Calculated properties

Compound & System & Theory & Remark & Minimum energy thermochemically required for the reaction at 0 K [eV] \\
\hline
gas-phase dissociative electron attachment e⁻ + GaCl(NEtMe) → GaCl⁻ + NEtMe & - & PBE0-D3(BJ)//ωB97X-D3(BJ) & not checked against measurements & 0.54 \\
gas-phase dissociative ionization e⁻ + n-C3F7OCF=CF2 → CF3CF2CFOCFCF2⁺ + F + 2 e⁻ & parent molecule: perfluoro(propyl vinyl ether) & PBE0-D3(BJ)//ωB97X-D3(BJ) & - & 12.99 \\
gas-phase dissociative ionization e⁻ + AlHMe2 → AlHMe + CH3⁺ + 2 e⁻ & - & r²SCAN-D4//ωB97X-D3(BJ) & not checked against measurements & 13.40 \\
the gas-phase dissociative ionization e⁻ + SO2H2 → S(O)H2⁺ + O + 2 e⁻ & - & r²SCAN-D4//ωB97X-D3(BJ) & not checked against measurements & 14.36 \\
gas-phase dissociative electron attachment e⁻ + Hf(NH2)2(NMe2)2 → Hf(NH2)2(NMe2)⁻ + NMe2 & - & r²SCAN-D4//ωB97X-D3(BJ) & not checked against measurements & 3.69 \\
the gas-phase ion-pair formation e⁻ + OsBr → Os⁺ + Br⁻ + e⁻ & - & CCSD(T)//ωB97X-D3(BJ) & not checked against measurements; includes a large, rough spin-orbit shift & 7.91 \\
gas-phase dissociative ionization e⁻ + ZrF(NMe2) → Zr(NMe2)⁺ (rearranged) + F + 2 e⁻ & - & r²SCAN-D4//ωB97X-D3(BJ) & not checked against measurements; a ground state's spin is unsure & 12.41 \\
gas-phase dissociative ionization e⁻ + Hf(OtBu)3 → Hf(OtBu)2⁺ + OtBu + 2 e⁻ & - & r²SCAN-D4//ωB97X-D3(BJ) & not checked against measurements & 10.77 \\
gas-phase dissociative ionization e⁻ + SbCl2(NMe2) → SbCl2⁺ + NMe2 + 2 e⁻ & - & ωB97M-V//ωB97X-D3(BJ) & not checked against measurements & 10.70 \\
dissociative attachment process e + HfHF2 → H⁻ + HfF2 in the gas phase & - & ωB97M-V//ωB97X-D3(BJ) & not checked against measurements; the spin-orbit correction may lower a closed shell slightly too much & 2.13 \\
the gas-phase dissociative ionization e⁻ + SiCl(NCO) → SiCl + NCO⁺ + 2 e⁻ & - & ωB97M-V//ωB97X-D3(BJ) & not checked against measurements & 16.44 \\
the gas-phase dissociative ionization e⁻ + GaMe(NiPr2) → GaMe⁺ + NiPr2 + 2 e⁻ & - & PBE0-D3(BJ)//ωB97X-D3(BJ) & not checked against measurements & 9.19 \\
CCl3 + I⁺ + 2e⁻ channel in the electron ionization of gas-phase CCl3I & - & B2GP-PLYP-D3(BJ)//ωB97X-D3(BJ) & this method's mean absolute error is over its lab check's limit & 11.87 \\
the gas-phase dissociative electron attachment e⁻ + SiH2I2 → SiHI2 + H⁻ & - & r²SCAN-D4//ωB97X-D3(BJ) & not checked against measurements & 2.79 \\
Co(CO)(PF3)⁺ + NO + 2e⁻ channel in electron ionization of gas-phase Co(CO)(NO)(PF3) & - & r²SCAN-D4//ωB97X-D3(BJ) & not checked against measurements & 9.74 \\
reaction GaHCl2(g) + e⁻ → GaCl2⁺(g) + H⁻(g) + e⁻ & - & CCSD(T)//ωB97X-D3(BJ) & not checked against measurements & 10.73 \\
the gas-phase ion-pair formation e⁻ + NbCl5(CO) → NbCl4(CO)⁺ + Cl⁻ + e⁻ & - & ωB97M-V//ωB97X-D3(BJ) & not checked against measurements & 7.03 \\
gas-phase dissociative ionization e⁻ + ZnCl2(py) → ZnCl(py)⁺ + Cl + 2 e⁻ & py: pyridine & PBE0-D3(BJ)//ωB97X-D3(BJ) & not checked against measurements & 10.30 \\
the gas-phase dissociative electron attachment e⁻ + SnCl(NH2) → SnCl⁻ + NH2 & - & r²SCAN-D4//ωB97X-D3(BJ) & not checked against measurements & 1.70 \\
WOF3(AsH3) + F⁺ + 2e⁻ channel in the electron ionization of gas-phase WOF4(AsH3) & - & ωB97M-V//ωB97X-D3(BJ) & not checked against measurements & 22.48 \\
gas-phase dissociative ionization e⁻ + EtCpH → C5H5 (SMILES [C]1=CC=CC1) + C2H5⁺ + 2 e⁻ & parent molecule: 1-ethylcyclopentadiene & ωB97M-V//ωB97X-D3(BJ) & - & 12.55 \\
reaction InH3(PH3)(g) + e⁻ → InH2(PH3)⁺(g) + H(g) + 2e⁻ & - & ωB97M-V//ωB97X-D3(BJ) & not checked against measurements & 8.94 \\
reaction VOF2(g) + e⁻ → VOF⁺(g) + F⁻(g) + e⁻ & - & B2GP-PLYP-D3(BJ)//ωB97X-D3(BJ) & not checked against measurements & 10.95 \\
the gas-phase dissociative electron attachment e⁻ + InCl(OH)2 → In(OH)2 + Cl⁻ & - & B2GP-PLYP-D3(BJ)//ωB97X-D3(BJ) & not checked against measurements & 0.20 \\